Computed values

| Formula | Symmetry | Case | Method | Remark | Result | measured |
|---|---|---|---|---|---|---|
| Si7C | P3m1, #156 | -0.8% uniaxial strain along [11-20] | DFT (PBE) | - | density of states at the Fermi level 0.091 states/eV per atom; energy relative to the unstrained cell 0.509 meV/atom; uniaxial stress, positive in tension -1.112 GPa | - |
| MgMnW2O8 | C2/m | - | r2SCAN meta-GGA | - | net magnetic moment 0.4 μB/atom | - |
| Ti2IrNiSi2 | P21/m | - | PET-OMat-S (machine-learned potential) | without LO-TO splitting | highest zone-center phonon frequency 412 cm-1 | - |
| La2YLuO6 | Pm, #6 | -1.6% biaxial strain in the (100) plane | DFT (PBE) | - | energy relative to the unstrained cell 5.632 meV/atom; mean in-plane stress, positive in tension -3.836 GPa | - |
| CrRuCoGa | P-43m, #215 | - | DFT (PBE) | - | lattice constant a 5.871 Å | - |
| vanadium(III) oxybromide | - | free-standing 2D crystal, +1.5% biaxial strain in its plane | DFT (PBEsol) | - | work function 5.0 eV | - |
| Zr4SSe6Te | P3m1, #156 | - | PBE+D3(BJ) | - | volume 24 Å³/atom | - |
| Nb3C2 | P63/mmc, #194 | - | PET-OMat-S (machine-learned potential) | - | formation energy -0.4 eV/atom | - |
| Cu2Sb2Se5 | - | sheet, +1% biaxial strain in its plane | DFT (PBE) | - | mean distance to the nearest neighbour 2.696 Å; height between the outermost atoms 12.47 Å; shortest distance from Cu to its first shell of neighbours 2.617 Å; longest distance from Cu to its first shell of neighbours 2.673 Å | - |
| Li4PCl | R-3m, #166 | +2% biaxial strain in the (0001) plane | DFT (PBEsol) | - | lattice constant a 4.290 Å; lattice constant c 20.96 Å; density 1.404 g/cm³; mean distance to the nearest neighbour 2.464 Å; shortest distance from P to its first shell of neighbours 2.345 Å; longest distance from P to its first shell of neighbours 2.509 Å | - |
| SnSiO4 | Ima2, #46 | - | MACE-MPA-0+D3(BJ) (machine-learned potential) | - | volume 24 Å³/atom | - |
| Co2IrPd2Si5 | P4mm | - | DFT (PBE) | doubtful: it includes the strain energy of another functional's geometry | formation energy -0.3 eV/atom | - |
| PtVSi | F-43m, #216 | - | DFT (PBEsol) | - | formation energy -0.4 eV/atom | - |
| Zn2PBr | - | free-standing 2D crystal, +1.5% uniaxial strain along a shortest lattice vector, other dimensions held | HSE06@PBE | doubtful | ionization energy 4.9 eV | - |
| WMo2 | Fmmm | - | DFT (PBE) | - | density of states within about 0.2 eV of the Fermi level 0.582 states/eV per atom | - |
| In2GeSiO7 | Cm, #8 | - | DFT (PBE) | - | volume 13 Å³/atom | - |
| bismuth antimonide | P21/m, #11 | - | MACE-MPA-0 (machine-learned potential) | - | volume 35 Å³/atom | - |
| Ca6AuAl | C2/m, #12 | - | DFT (PBE) | - | formation energy -0.2 eV/atom | - |
| NaFeSn2O6 | C2/c | spins ferromagnetic | r2SCAN meta-GGA | - | lattice constant a 11.51 Å; lattice constant b 8.980 Å; lattice constant c 5.778 Å; density 4.946 g/cm³; mean distance to the nearest neighbour 2.019 Å; β of the conventional cell 112.1 ° | - |
| Mg3Zn5Te8 | Pm, #6 | - | DFT (PBEsol) | - | volume 30 Å³/atom | - |
| HfTi2MoSi4 | Pmm2, #25 | - | DFT (PBE) | - | formation energy -0.4 eV/atom | - |
| MgZnO2 | P3m1, #156 | - | vdW-DF2 | doubtful: it includes the strain energy of another functional's geometry | formation energy -2.4 eV/atom | - |
| Ge3Si3N8 | R3, #146 | -2.4% biaxial strain in the (10-10) plane | DFT (PBEsol) | - | mean in-plane stress, positive in tension -11.01 GPa | - |
| α-quartz silica | - | +2.4% biaxial strain in the (0001) plane, other dimensions held | PBEsol+D3(BJ) | - | computed band gap 5.8 eV | unstrained SiO2 (quartz, P3121): band gap = 9.0 eV (approximate) |